A sheet of CrClBr2 (C2/m) (1 layer) was studied in LAK, where its largest spin moment on one atom equals 3.002 μB. Within HSEsol, GeSiO₄ (Cmmm) is found to have a calculated smallest direct gap of 5.315 eV.